| crystal | space group | case | theory | remark | energy of formation [eV] |
|---|---|---|---|---|---|
| Pt2CdSn | P-6m2, #187 | neutral Sn monovacancy (VSn), 32-atom supercell, referenced to the pure elements | LAK | doubtful: it includes the strain energy of another functional's geometry | 1.9 |